First-principles data

DFT-r2SCAN run on GaSrO in P4/nmm finished: E_f = -1.77 eV atom⁻¹
r2SCAN+rVV10 run on ReUO6 in R32 finished: E_f = -2.48 eV atom⁻¹
r2SCAN+rVV10 run on TaCrScO7 in Fdd2 finished: E_f = -2.74 eV atom⁻¹
r2SCAN+U run on SrRuO5 in P6422 finished: E_f = -1.43 eV atom⁻¹
DFT-r2SCAN run on Cu2Eu3Se4 in C2/m finished: E_f = -1.54 eV atom⁻¹
DFT-r2SCAN run on CuNiF8 in C2/c finished: E_f = -1.38 eV atom⁻¹
DFT-r2SCAN run on NiTa4H5 in Pbcm finished: E_f = -0.13 eV atom⁻¹
r2SCAN+rVV10 run on Ir2OS3 in P2/m finished: E_f = -0.54 eV atom⁻¹
DFT-r2SCAN run on La2Sr2O5 in P2_1/m finished: E_f = -3.33 eV atom⁻¹
DFT-r2SCAN run on ZrBi2CaS6 in R-3m finished: E_f = -1.11 eV atom⁻¹
r2SCAN+rVV10 run on ordered Mg0.5Cd0.5As4 in P-1 finished: E_f = -0.18 eV atom⁻¹
DFT-r2SCAN run on NbPdAgO4 in P2_1/m finished: E_f = -1.56 eV atom⁻¹
DFT-r2SCAN run on Ga3AgY4 in P6_3/mmc finished: E_f = -0.41 eV atom⁻¹
DFT-r2SCAN run on SnAg2Sc in P3m1 finished: E_f = -0.29 eV atom⁻¹
r2SCAN+U run on AgMo2O13P3 in P2_1/c finished: E_f = -2.14 eV atom⁻¹
DFT-PBEsol run on Ir2MoGa in I4/mmm finished: E_f = -0.22 eV atom⁻¹